{"formula": "TlInTe5", "sg": "I-4", "case": "neutral H interstitial, 28-atom cell, from the pure elements", "xc": "PBE+D3", "remark": "doubtful: it includes the strain energy of another functional's geometry", "E_form [eV]": 0.74}
{"formula": "Ge2Si3", "sg": "R3m", "case": "neutral Ge vacancy (site 1 of 4), 40-atom cell, Ge-rich", "xc": "DFT-LDA", "remark": "doubtful: it includes the strain energy of another functional's geometry", "E_form [eV]": 3.44}
{"formula": "hexagonal V3S4 (trivanadium tetrasulfide)", "sg": "P63/m", "case": "neutral S vacancy defect (6-fold site), S-rich case, periodic cell with 28 atoms", "xc": "DFT (PBE)", "E_form [eV]": 2.39}
{"formula": "trigonal GeSi2", "sg": "P3m1", "case": "neutral Si vacancy defect (next to 1 Ge and 3 Si), Ge-rich case, periodic cell with 24 atoms", "xc": "MACE-MPA-0 (machine-learned potential)", "E_form [eV]": 2.57}
{"formula": "3R-molybdenum disulfide", "sg": "R3m", "case": "neutral Mo vacancy defect, 36-atom supercell at -1% equibiaxial strain parallel to (0001), Mo-rich growth conditions", "xc": "PET-OMat-S (machine-learned potential)", "remark": "doubtful: it includes the strain energy of another functional's geometry", "E_form [eV]": 6.13}
{"formula": "tetragonal zirconium vanadium carbide (ZrVC2)", "sg": "P4/mmm", "case": "neutral C vacancy defect (next to 4 V and 2 Zr), +1.5% biaxial (001) strain, 32-atom supercell, elemental reference states", "xc": "r2SCAN meta-GGA", "E_form [eV]": -1.32}
{"formula": "rhombohedral Au5Ga intermetallic", "sg": "R32", "case": "neutral Au vacancy defect (next to 10 Au and 2 Ga), Ga-rich case, periodic cell with 24 atoms", "xc": "DFT (PBEsol)", "E_form [eV]": 0.39}
{"formula": "rhombohedral indium gallium aluminum oxide (InGa2AlO6)", "sg": "R3", "case": "neutral In vacancy defect, 40-atom simulation cell, with respect to the elemental phases", "xc": "MACE-MPA-0 (machine-learned potential)", "E_form [eV]": 7.29}
{"formula": "α-zirconium monosilicide", "sg": "Pnma", "case": "neutral Si vacancy defect, Zr-rich case, periodic cell with 32 atoms", "xc": "PET-OMat-S (machine-learned potential)", "E_form [eV]": 0.57}
{"formula": "In3AlO6", "sg": "R3", "case": "neutral In-on-Al antisite, 40-atom cell, from the pure elements", "xc": "DFT-LDA", "remark": "doubtful: it includes the strain energy of another functional's geometry", "E_form [eV]": 3.55}
{"formula": "orthorhombic FeCoPd intermetallic", "sg": "Imm2", "case": "neutral Fe-on-Co antisite, 27-atom simulation cell, with respect to the elemental phases", "xc": "r2SCAN meta-GGA", "remark": "doubtful: it includes the strain energy of another functional's geometry", "E_form [eV]": -0.09}
{"formula": "rhombohedral copper tin phosphide (Cu4SnP10)", "sg": "R3m", "case": "neutral Cu vacancy defect (3-fold site), 30-atom simulation cell, with respect to the elemental phases", "xc": "r2SCAN meta-GGA", "E_form [eV]": 1.54}
{"formula": "normal spinel magnesium orthotitanate", "sg": "Fd-3m", "case": "neutral Mg vacancy defect, 28-atom simulation cell, with respect to the elemental phases", "xc": "DFT (PBE)", "E_form [eV]": 8.61}
{"formula": "orthorhombic TiNiAl4 intermetallic", "sg": "Amm2", "case": "neutral C interstitial, 36-atom simulation cell, with respect to the elemental phases", "xc": "DFT (PBEsol)", "E_form [eV]": 0.50}
{"formula": "hexagonal zirconium molybdenum nitride (ZrMoN2)", "sg": "P-6m2", "case": "neutral H interstitial, 32-atom simulation cell, with respect to the elemental phases", "xc": "DFT (PBEsol)", "E_form [eV]": 0.45}
{"formula": "β-magnesium chloride", "case": "neutral native Cl interstitial, 72-atom supercell at +1% equibiaxial strain parallel to (0001), Mg-rich growth conditions", "xc": "DFT-LDA", "remark": "doubtful: it includes the strain energy of another functional's geometry", "E_form [eV]": 4.95}
{"formula": "trigonal MoN (molybdenum mononitride)", "sg": "P31c", "case": "neutral Mo vacancy defect (site 2 of 2), N-rich case, periodic cell with 48 atoms", "xc": "r2SCAN meta-GGA", "E_form [eV]": -0.06}
{"formula": "In4Sb3As", "sg": "P-43m", "case": "neutral Sb-on-As antisite, 32-atom cell, from the pure elements", "xc": "DFT (PBE)", "E_form [eV]": 0.12}
{"formula": "orthorhombic Zr2GeSiO8", "sg": "Cmm2", "case": "neutral O vacancy defect (site 2 of 4), 24-atom simulation cell, with respect to the elemental phases", "xc": "DFT-LDA", "remark": "doubtful: it includes the strain energy of another functional's geometry", "E_form [eV]": 4.12}
{"formula": "AlB3P4", "sg": "P-43m", "case": "neutral B vacancy, 32-atom cell, from the pure elements", "xc": "SevenNet-0 (machine-learned potential)", "E_form [eV]": 1.03}
{"formula": "monoclinic magnesium gallium aluminum oxide (Mg2GaAl3O8)", "sg": "C2/m", "case": "neutral Al vacancy defect (4-fold site), 28-atom simulation cell, with respect to the elemental phases", "xc": "DFT (PBE)", "E_form [eV]": 11.90}
{"formula": "orthorhombic CuGaS2 (copper gallium sulfide)", "sg": "Pmn21", "case": "neutral Cu vacancy defect, 32-atom simulation cell, with respect to the elemental phases", "xc": "DFT (PBE)", "E_form [eV]": 0.42}
{"formula": "trigonal magnesium zinc oxide (Mg2ZnO3)", "sg": "P-3m1", "case": "neutral O vacancy defect (next to 6 Mg), +1.2% equibiaxial strain in (0001) ∥ cubic {111}, supercell size: 24 atoms, pure elemental reservoirs", "xc": "DFT-LDA", "E_form [eV]": 7.43}
{"formula": "GaAl5P6", "sg": "C222", "case": "neutral P vacancy (next to 3 Al and 1 Ga), 24-atom cell, from the pure elements", "xc": "DFT (PBE)", "E_form [eV]": 3.88}
{"formula": "rhombohedral sodium lithium tantalum oxide (NaLiTa2O6)", "sg": "R3", "case": "neutral Ta-on-Li antisite, 40-atom simulation cell, with respect to the elemental phases", "xc": "MACE-MPA-0 (machine-learned potential)", "E_form [eV]": 3.71}
{"formula": "trigonal SnSSe", "sg": "P-3m1", "case": "neutral Se-on-S antisite, 24-atom simulation cell, with respect to the elemental phases", "xc": "PBE+D3", "remark": "doubtful: it includes the strain energy of another functional's geometry", "E_form [eV]": 0.23}
{"formula": "trigonal ordered Sn0.5Ge0.5Se2", "sg": "P-3m1", "case": "neutral Ge vacancy defect, 36-atom simulation cell, with respect to the elemental phases", "xc": "PBE+D3(BJ)", "E_form [eV]": 1.85}
{"formula": "hexagonal Ti4AlC2As", "sg": "P-6m2", "case": "neutral Al vacancy defect, 32-atom simulation cell, with respect to the elemental phases", "xc": "DFT (PBEsol)", "E_form [eV]": 3.00}
{"formula": "tetragonal MoGeSi", "sg": "I4mm", "case": "neutral C interstitial, 27-atom simulation cell, with respect to the elemental phases", "xc": "PET-MAD-S 1.6 (machine-learned potential)", "E_form [eV]": 3.76}
{"formula": "In3Ga2PAs4", "sg": "Cm", "case": "neutral In interstitial, 30-atom cell, from the pure elements", "xc": "DFT (PBEsol)", "E_form [eV]": 2.61}
{"formula": "MgI2 (magnesium iodide)", "case": "neutral Mg-on-I antisite in a sheet, I-rich case, periodic cell with 36 atoms", "xc": "PET-OMat-S (machine-learned potential)", "E_form [eV]": 7.11}
{"formula": "monoclinic zirconium tantalum carbide (Zr2Ta5C7)", "sg": "C2/m", "case": "neutral Zr vacancy defect, 28-atom simulation cell, with respect to the elemental phases", "xc": "DFT (PBEsol)", "E_form [eV]": 5.80}